First-principles data

Crystal, Space group, Case, Method, Remark, Result
bare monoclinic HfO₂(001) substrate, -, "ordered monolayer of the phosphonic acid C11H25O4P (R-PO(OH)2 → RPO3H* + H*, R = 11-hydroxyundecyl, H* on a surface anion), 2.53 molecules per nm², 2 per cell", rev-vdW-DF2, "this kind of calculation missed its lab check; protons moved, so the layer isn't quite the equation's product; includes a rearrangement of the surface", "monolayer thickness (from the uncoated surface's top atom to the molecules', not counting H) 8.8 Å"
"TiN(111) covered by 2/3 ML O + 1/3 ML OH, both on the N sites that continue the bulk lattice", -, "C atom (in C7H18NSi, which has no bond to the surface; bonded to 2 H and 2 C; one of 2 alike) of reacted trimethyl(pyrrolidino)silane (turned into C7H18NSi (with H from the slab, with no bond to the surface)), coverage 1.08 per nm²", r2SCAN ΔSCF on r2SCAN+rVV10 geometries, not checked against measurements; an idealized termination; other products may be lower, "initial-state part of the C 1s shift (relative to C bonded to 2 H and 2 C in gaseous SiMe3(NC4H8), after adding the adsorbate-free surface's work function) 1.14 eV"
InGaZnO₄, P2/m, "Si–vacancy complex (Si_Ga–V_In), Ga and Zn ordered in rows, charge -1, spin 1/2, on the In site with 6 O at a mean 2.19 Å, about C1 symmetry, nucleus: In with 6 O at 2.09 to 2.25 Å, 2.24 Å from the atom with the most spin", DD-PBE0 on HSE06 geometries, the isotropic part lacks core polarization, isotropic ¹¹⁵In hyperfine coupling a -69.5 MHz; axial ¹¹⁵In hyperfine coupling b (A∥ = a + 2b) -2.10 MHz
gas-phase reaction MoCpMe(CO)3 + SiH4 → MoCpH(CO)3 + SiH3Me, -, -, CCSD(T)//PBE0-D3(BJ), not checked against measurements, reaction enthalpy at 298 K -71.3 kJ/mol
"flat, adsorbate-free fcc Cu(331) surface", -, primitive surface cell, PBEsol + Boltzmann transport, the same calculation in r2SCAN missed its lab check, "diffuseness 1 - p of electron scattering (share of drift momentum lost, 0 if specular) 0.339; added resistivity times thickness per surface of a thick film (averaged over current directions) 4.29 μΩ cm nm; added resistivity times thickness per surface of a thick film (current along [1-10]) 1.49 μΩ cm nm; added resistivity times thickness per surface of a thick film (current along [11-6]) 7.08 μΩ cm nm; diffuseness 1 - p of electron scattering (share of drift momentum lost, 0 if specular) (before relaxation) 0.340; added resistivity times thickness per surface of a thick film (if it were fully diffuse) 12.66 μΩ cm nm"
pristine Rh(111), -, "surface Rh atom (bonded to 9 Rh, and to Cl and Mo of the adsorbate; 0.2 Å above the adsorbate-free surface's top heavy atom; one of 2 alike) beside the adsorbed product of the step MoCl5 → MoCl4* + Cl*, coverage 1.01 per nm²", PBEsol ΔSCF on r2SCAN+rVV10 geometries, "its lab check passed, but had no case like this; the product may have lower forms", "core-level Rh 3d5/2 binding energy (from the Fermi level, calibrated to one measured line) 306.98 eV; core-level Rh 3d5/2 binding-energy shift (relative to the substrate's own line) -0.24 eV"
reaction Ru(tmm)(CO)3* → Ru(CO)3* + tmm* on Ru(0001) precovered with 5.0 O per nm², -, "1.59 nm² cell, tmm: trimethylenemethane", rev-vdW-DF2, DFT didn't follow the whole path, Ru-C distance in the transition state (breaking bond) 2.17 Å; magnitude of the transition state's imaginary frequency (rigid slab) 187 cm-1; net Bader charge on the adsorbate in the transition state -0.98 e; zero-point correction to the forward barrier -0.05 eV
bare α-Al₂O₃ (0001) substrate, -, "F atom (bonded to Al of the surface; 2.2 Å above the adsorbate-free surface's top heavy atom) of reacted WF6 (split into F4W (on Al and O) and 2 × F (on Al)), coverage 0.73 per nm²", HSE06 ΔSCF on r2SCAN+rVV10 geometries, "its lab check passed, but had no case like this; other products may be lower", "core-level F 1s binding energy (from the vacuum level of the adsorbate-free surface, calibrated to one measured line) 688.85 eV"